Calculated properties

DFT (PBE) gives PbFCl-type BaHCl(100) (11.1 Å thick) an E_vac − E_VBM of 4.75 eV.